Computed values

crystal	symmetry	system	functional	remark	result
CdMg₃Te₄	#215	magnesium-site palladium, ordered alloy, chemical potentials referenced to the elemental phases	rev-vdW-DF2 with HSE06 band edges	not checked against measurements	formation energy with Fermi level in mid gap 2.92 eV; most stable charge with Fermi level in mid gap 0.00 e
cleavage of the Si-Si linkage in the Si cluster model SiH₃-SiH₃ by aqueous F⁻	-	4 additional explicit water molecules, 1 M etchant, associative mechanism	LC-ωPBE-D3(BJ)/SMD//B3LYP-D4	this method missed its lab check; the change with temperature is unreliable; rough, as its top isn't a saddle	log10 of the Eyring rate per bond in s⁻¹ (80 °C, 1 mol/L of etchant) -3.8
Al diffusion along the coincidence interface of Cu(111) with two sheets of graphene	-	commensurate 12:13 surface cells, θ = 16.1°, ε(graphene) = -1.5%, -1.5%	rev-vdW-DF2	the same calculation in r2SCAN missed its lab check; an idealized interface	migration barrier of the pair of substitutional Al and a vacancy on Cu sites (along [-101]) 0.61 eV; migration barrier of the pair of substitutional Al and a vacancy on Cu sites (along [1-21]) 0.61 eV; migration barrier of the Al interstitial or interstitialcy (along [-101]) 0.85 eV; migration barrier of the Al interstitial or interstitialcy (along [1-21]) 0.85 eV
SiH₃Cl* → SiH₃* + Cl* on Si-terminated C54-TiSi₂(111) with preadsorbed N(CH₃)₂ at 3.7 nm⁻²	-	1.36 nm² of surface per periodic cell	RPBE//rev-vdW-DF2	not checked against measurements; an adsorbed state may be short-lived; it may split as it lands	reaction energy (each species adsorbed separately) 0.48 eV
AlCl₂(H₂O)–PH₂ in aqueous solution	-	before reaction begins at the bond denoted by the dash	ωB97M-V/SMD//B3LYP-D4	-	Al-P Wiberg bond order (bond to the leaving group) 0.88; intrinsic atomic orbital charge on the central Al 1.02 e; intrinsic atomic orbital charge on the leaving P -0.32 e; HOMO energy -9.093 eV; LUMO energy (may be a diffuse state) 0.483 eV
polar orthorhombic HfO₂	#29	magnesium–carbon complex (Mg(Hf)–C(O)), charge +1, spin 1/2, on the O site with 3 Hf at a mean 2.10 Å, about C1 symmetry, nucleus: O with 1 C at 1.41 Å, 2 Hf at 2.16 to 2.32 Å and 1 Mg at 2.34 Å, 1.41 Å from the atom with the most spin	hybrid DFT (HSE06)	the electron may be partly the host's own	principal ¹⁷O hyperfine value (smallest in size) 0.41 MHz; principal ¹⁷O hyperfine value (middle in size) 1.91 MHz; principal ¹⁷O hyperfine value (largest in size) -40.8 MHz; core-polarization part of the isotropic ¹⁷O hyperfine coupling 10.0 MHz
V_O with 2 added F near the a-Al₂O₃/a-SiO₂ interface	-	depth in a-SiO₂ = 1.7 Å, relative to interface 1	DFT (r2SCAN)	one site in one model; shallow levels aren't counted; includes a wider rearrangement of the stack	stable charge with the Fermi level at the VBM of amorphous Al2O3 1 e; stable charge with the Fermi level at the CBM of amorphous Al2O3 0.00 e
first intermediate for cleavage by aqueous F⁻ of the Si–N bond joining SiF₃ to N(SiH₃)₂ in a silicon nitride cluster model	-	4 further explicit waters, etchant at 1 mol/L, associative path; at this point: adduct	B3LYP-D4/C-PCM	-	Si-N distance (bond to the leaving group) 1.733 Å
bare bixbyite In2O3(111)	-	O atom (bonded to C, and to In of the surface) of intact adsorbed acetic acid, coverage 0.56 per nm²	r²SCAN ΔSCF on r²SCAN+rVV10 geometries	not checked against measurements; at best metastable, as a reacted form is lower	core-level O 1s binding-energy shift (relative to O bonded to C in gaseous AcOH) -3.00 eV; initial-state part of the O 1s shift (relative to O bonded to C in gaseous AcOH) -0.77 eV; final-state (screening) part of the O 1s shift (relative to O bonded to C in gaseous AcOH) -2.23 eV
one P atom on free-standing monolayer 1H-MoS2 with two S vacancies, one in each face and as close as they can be	-	-	HSE06-D3(BJ) on r²SCAN+rVV10 geometries	r2SCAN+rVV10 missed the one such barrier measured; bonds of the sheet break open; only between two bound sites, not for getting free; leaving the opening costs more; partly strain, at r2SCAN+rVV10's lattice constant	barrier to pass through the sheet from where it lands 1.93 eV
bixbyite Sc₂O₃	-	vacancy–nitrogen complex (Vac(O)–N(O)), ground-state configuration in each charge state	hybrid DFT (HSE06)	not checked against measurements	relaxation volume (charge -1, Fermi level at the valence band top) 3.3 Å³; relaxation volume (charge -1, Fermi level at the conduction band bottom) 2.0 Å³; slope of the formation energy with tensile biaxial strain in the (001) plane (charge -1, Fermi level at the valence band top, minimum over orientations) -52 meV/%; slope of the formation energy with tensile biaxial strain in the (001) plane (charge -1, Fermi level at the valence band top, maximum over orientations) -31 meV/%; slope of the formation energy with tensile strain under uniaxial stress along [110] (charge -1, Fermi level at the valence band top, minimum over orientations) -28 meV/%; slope of the formation energy with tensile strain under uniaxial stress along [110] (charge -1, Fermi level at the valence band top, maximum over orientations) -8 meV/%
amorphous indium gallium zinc oxide with an atomic ratio of In:Ga:Zn = 1:3:6	-	In atom (bonded to 5 O at 2.00 to 2.31 Å), quenched, defect-free, sample ID 8	DFT (r2SCAN)	such values missed their lab check, which had only other elements; a learned potential made the glass	quadrupole coupling C_Q of ¹¹⁵In -378 MHz; field-gradient asymmetry η 0.46
Zn at the coincidence boundary between Cu (001) and TiN (001)	-	A = 0.83 nm² per solute, coincidence lattice of 13:9 surface meshes, azimuthal rotation 33.7°, TiN strained by 1.5% and 1.5%	DFT (r2SCAN)	this method missed its lab check; an idealized interface, with no sites tried inside the TiN	Rice-Wang change in the work of separation per solute atom (negative if embrittling) (solute on the TiN fracture surface) 1.65 eV; change in the work of separation per area (solute on the TiN fracture surface) 0.32 J/m²
O vacancy that has trapped two H in amorphous Ga–Zn oxide of composition Ga:Zn = 1:1	-	-	HSE06 (relaxed in HSE06)	a learned potential made the glass; not checked against measurements	standard deviation over sites of the lowest single-hop barrier (charge 0, from two H on metals to one H on metal and a hydroxyl) 0.10 eV
Pt/InAs(110) (single adatom, bare surface)	-	-	r²SCAN+rVV10	this method missed its lab check on barriers; the adatom is metastable, as it's lower once it enters or rearranges the surface; it may sink or react before it hops	hopping diffusion barrier in the second easiest direction 1.252 eV
Al₃Ni₂	#164	He bound to the Ni vacancy, He adjacent to 8 Al and 5 Ni, E_f(vacancy) included, reference states: He gas for the solute, pure Ni for the removed atom	r²SCAN+rVV10 on rescaled r²SCAN geometries	not checked against measurements; a site further from the vacancy may bind it more	solution energy (without zero-point energy) 3.83 eV; solution energy (with zero-point energy from r2SCAN) 3.93 eV
an O vacancy with 2 Al in place of 2 Hf beside it near the interface of amorphous HfO2 on amorphous InGaZnO4	-	0.0 Å into the amorphous HfO2 from interface 1	hybrid DFT (HSE06)	one site in one model; the defect moves or rebonds away from this site; includes a wider rearrangement of the stack; involves a charge at which the stack's own anions bond to each other; an unsure charge correction; this method missed its lab check	transition level above valence band of amorphous InGaZnO4 (+2/0) 1.12 eV
alpha-Al₂O₃	#167	vacancy–lanthanum complex (Vac(O)–La(Al)), total magnetization (μB): 1 for q = +1, 0 for q = 0	r²SCAN + one-dimensional multiphonon theory with HSE06 coupling	other routes probably dominate; such values missed their lab check badly, and real capture can be far faster	direct multiphonon capture cross-section at 300 K (electron capture at charge +1) 5.5e-18 cm²
SiO₂(101) (α-cristobalite, 4.9 single silanols/nm²)	-	band of the bend of OH bonded to Hf and Si (one mode per cell) at the reacting site before the step O-Hf(OMe)3* + H2O → O-Hf(OH)(OMe)2* + MeOH (earlier: Hf(OMe)4 monomer binds at O-H and loses OMe as MeOH), cell covering 1.6 square nanometres	r²SCAN+rVV10	such values missed their lab check in r2SCAN+rVV10	harmonic wavenumber 973 cm-1
cubic TiSrO₃	-	titanium-site gold	DFT (r2SCAN)	this charge state isn't settled	Bader charge of the Au atom (defect charge -1) 1.27 e
(CH₃)₃CNH₂(ads) → (CH₃)₃CNH(ads) + H(ads) on Mo(110) at a PhEt precoverage of 1.7 nm⁻²	-	1.75 nm² cell, PhEt: ethylbenzene	r²SCAN+rVV10//rev-vdW-DF2	the same calculation in rev-vdW-DF2 missed its lab check on clean surfaces' barriers; the barrier may be too high, as the path starts above the reactants' lowest state; the layer rearranges into a higher form than its reference, and a lower one may exist; the search may have missed a lower arrangement of the layer; the clean surface's cell may differ in width	energy of the transition state less that on the clean surface, both relative to the gas 0.53 eV
GaN	P63mc	recoiling N atom, wurtzite structure, bonded to 4 Ga, 192-atom cell at 0 K, kicked about 3° off [000-1], 3° from pointing at a bonded neighbour, on a line that passes 0.1 Å from the Ga atom 1.9 Å ahead	r²SCAN molecular dynamics	the pseudopotentials are a few % off in the closest collision	farthest excursion of the struck atom (after a recoil of 67.5 eV) 4.66 Å; farthest excursion of the struck atom (after a recoil of 74 eV) 6.08 Å
diamond (C)	-	hydrogen–beryllium complex (Hᵢ–Be(C)), charge 0, spin 1/2, about Cs symmetry, nucleus: C with 3 C at 1.50 to 1.51 Å, 1 H at 1.65 Å and 1 Be at 1.80 Å, with the most spin	r²SCAN on HSE06 geometries	probably depends on the cell's size	net spin on the atom (in its Voronoi cell) 0.203 electrons
interstitial O in amorphous Ga-Zn oxide (Ga:Zn = 1:2)	-	at a site where it rests at charge 0 as a peroxide ion, with O bonded to Ga at 1.94 Å, Ga at 1.94 Å, and O bonded to Zn at 2.05 Å, Zn at 2.06 Å	HSE06 (relaxed in HSE06)	a learned potential made the glass; not checked against measurements, and a related check on crystals missed; one site in one model; a lower form exists; includes a lasting rearrangement of the glass	transition level below conduction band (-1/-2) 1.64 eV; transition level above valence band (0/-2) 1.25 eV; transition level above valence band (-1/-2) 1.18 eV